{"compound": "amorphous SiO2 with 4.1 OH per nm²", "system": "reaction O-H* + InCp → O-In* + CpH (InCp = (cyclopentadienyl)indium) at a full inhibitor layer of (dimethylamino)trimethylsilane (bound by SiMe3(NMe2) + H* → SiC3H9* + C2H7N; 2.8 per nm²), less one molecule per cell,, 1.45 nm² cell", "method": "r²SCAN+rVV10", "remark": "one patch of a glass that a learned potential made; the slab has a lower form", "H–C distance of the forming or breaking bond in the activated complex [Å]": 1.40, "In–O distance of the forming or breaking bond in the activated complex [Å]": 2.29, "O–H distance of the forming or breaking bond in the activated complex [Å]": 1.24, "shortest reacting In–C bond distance in the transition-state structure, of 5 [Å]": 2.79, "longest reacting In–C distance at the TS (of 5) [Å]": 3.45}